CCHCHCCHC adsorbed on Ru(0001) already carrying 9.8 O adatoms per square nanometre, supercell area of 1.02 nm² / RPBE//rev-vdW-DF2 (remark: the same calculation in rev-vdW-DF2 missed its lab check on clean surfaces) / formation energy (against CH4(g) and H2(g)): 10.00 eV / change in adsorption energy from the clean surface (positive if weaker): 2.57 eV
IrF adsorbed on Ir(111) already carrying 16.5 Si adatoms per square nanometre, supercell area of 1.03 nm² / rev-vdW-DF2 (remark: this method missed its lab check on clean surfaces; the surface itself rearranges; the layer rearranges into a lower form than its reference; the layer is metastable) / formation energy (against Ir(s), HF(g) and H2(g)): -0.93 eV / change in adsorption energy from the clean surface (positive if weaker): -1.63 eV